With optB88-vdW//rev-vdW-DF2, we obtain for the reaction N2H4* → NH2NH* + H* on Ru(0001) precovered with 1.3 DMPD per nm² (1.59 nm² cell, dmpd: 2,4-dimethylpentadienyl) (remark: the same calculation in rev-vdW-DF2 missed its lab check on clean surfaces' barriers; any barrier to entering the layer is left out) an energy of the transition state relative to the gas-phase reactant of -0.52 eV.